Ti₃NbZn₂ in P4/mmm by GGA-PBEsol => formation energy from the elements -0.1 eV per atom
CoNiO₃ in R3̄ by r²SCAN => formation energy from the elements -1.2 eV per atom
TaCuAl in Imma by optB88-vdW (remark: doubtful: it includes the strain energy of another functional's geometry) => formation energy from the elements -0.2 eV per atom
ordered Si₀.₅Ge₀.₂₅Sn₀.₂₅ in Cm by revTPSS (remark: doubtful: it includes the strain energy of another functional's geometry) => formation energy from the elements 0.2 eV per atom
Pt₂CuLi in Pmmm by r2SCAN+SOC => formation energy from the elements -0.3 eV per atom
MgZn₅Te₆ in Pmm2 by N12 => formation energy from the elements -0.4 eV per atom
Y2N in P-3m1 by RPA@r2SCAN => formation energy from the elements -1.2 eV per atom
MgPbSSe in P4/mmm by r²SCAN => formation energy from the elements -0.9 eV per atom
SrPdZn₂In in Imm2 by r²SCAN => formation energy from the elements -0.5 eV per atom
Ba2PtCu in Amm2 by MACE-MPA-0 (machine-learned potential) => formation energy from the elements -0.4 eV per atom
potassium hexachloroplumbate(IV) in P3̄m1 by r²SCAN => formation energy from the elements -1.5 eV per atom
Al2B2AsBi3 in C2 by AM05 (remark: doubtful: it includes the strain energy of another functional's geometry) => formation energy from the elements 0.4 eV per atom
Li₂BaP₂ in I4/mmm by r²SCAN => formation energy from the elements -1.0 eV per atom
In₄Al₂As₃P₃ in P3m1 by vdW-DF3-opt2 (remark: doubtful: it includes the strain energy of another functional's geometry) => formation energy from the elements -0.3 eV per atom
RbPtF₆ in R3̄m by r²SCAN => formation energy from the elements -1.9 eV per atom
La2GaSi2 in P4/mbm by r²SCAN => formation energy from the elements -0.7 eV per atom
IrSbTe in Pca2₁ by BEEF-vdW => formation energy from the elements -0.4 eV per atom
InAl4NAs4 in Imm2 by GGA-PBEsol => formation energy from the elements -0.4 eV per atom
LiClF2 in R-3m by rSCAN (remark: doubtful: it includes the strain energy of another functional's geometry) => formation energy from the elements -1.7 eV per atom
Mg₂BeO₃ in Cc by GGA-PBEsol => formation energy from the elements -2.6 eV per atom
Lu₂In in P6₃/mmc by optB88-vdW (remark: doubtful: it includes the strain energy of another functional's geometry) => formation energy from the elements -0.3 eV per atom
InGaBP₃ in P6₃mc by AM05 (remark: doubtful: it includes the strain energy of another functional's geometry) => formation energy from the elements 0.0 eV per atom
AgCuSn in Imm2 by HSE (remark: doubtful: it includes the strain energy of another functional's geometry) => formation energy from the elements 0.1 eV per atom
Ca₈Cu₃Ag in P422 by PET-MAD-S 1.6 (machine-learned potential) => formation energy from the elements -0.1 eV per atom
Mg₂SiGeO₆ in C2/m by HSE => formation energy from the elements -2.4 eV per atom
Ba₄SnP in P4/mmm by MS2 => formation energy from the elements -0.8 eV per atom
ScZn₂SbSO₅ in P1 by DFT-LDA (remark: doubtful: it includes the strain energy of another functional's geometry) => formation energy from the elements -2.0 eV per atom
tetragonal double perovskite Sr₂CaWO₆ by WC (remark: doubtful: it includes the strain energy of another functional's geometry) => formation energy from the elements -2.9 eV per atom
W₂VMo in Fm3̄m by r²SCAN => formation energy from the elements -0.1 eV per atom
Sr2Cu2GeSi in P4mm by DFT-LDA => formation energy from the elements -0.4 eV per atom
SrAg2S2 in P-3m1 by optB88-vdW => formation energy from the elements -1.0 eV per atom
Ga₂B₂As₂PSb in P2 by r2SCAN+SOC => formation energy from the elements 0.0 eV per atom